1. TiV3C2AsP (space group #8): DFT-PBEsol formation energy -0.81 eV per atom
2. Hf2Zr3S7Se3, Sn substituting for Hf (next to 2 S and 4 Se) in a sheet, 1 in 4: DFT-r2SCAN substitution energy 4.06 eV
3. Ti6PtNiSi8 (space group #6), Ni_Si^0 (site 7 of 8), 32 atoms per supercell, pure elements as reference: DFT-PBEsol E_form -0.15 eV
4. TaAg4 (space group I4/m): r2SCAN-L average volume per atom 17.5 A^3/atom
5. FrRbMnF6 (space group F-43m), neutral Fr vacancy, 36-atom cell: DFT-r2SCAN net spin magnetization integrated over the cell 11 μ_B, max. atomic spin moment ms 2.410 μ_B
6. AgSbS2 (space group #13), (010) surface, 11.4-Å-thick slab: DFT-HSE06 E_vac − E_VBM 5.01 eV
7. Y3AuAl3Si2 (space group P-62m), (10-10) surface, 12.0 Å film: DFT-PBEsol average DOS within approximately ±0.2 eV of the Fermi level 0.436 states/eV per atom
8. Ta2AlC MAX phase (space group #194), Ir_Ta, 1/16 substitution: optB86b-vdW (remark: doubtful: it includes the strain energy of another functional's geometry) substitution energy 2.05 eV
9. SrZnGa2 (space group #63): DFT-PBEsol Debye temperature (elastic) 259.7 K
10. YSb4Te7 (space group #164), Si_Sb (6-fold site), 1/12 substitution: DFT-PBEsol (remark: doubtful) average DOS within approximately ±0.4 eV of the Fermi level 0.357 states/eV per atom
11. SrAuSi (space group #156): WC average DOS within approximately ±0.4 eV of the Fermi level 0.546 states/eV per atom
12. Ti5Au2Al (space group #139), (100) surface, 10.0-Å-thick slab: DFT-HSE06 calculated band gap Eg 0.00 eV